Simulation summary

At the PET-MAD-S 1.6 (machine-learned potential) level, the (10-10) surface of RbC8 [P6/mmm] (12.9 Å film) shows a surface energy γ of 2.62 J/m².

According to PBEsol, Cu7AuAg4Sn4 [#215] has a computed band-gap energy of 0.00 eV.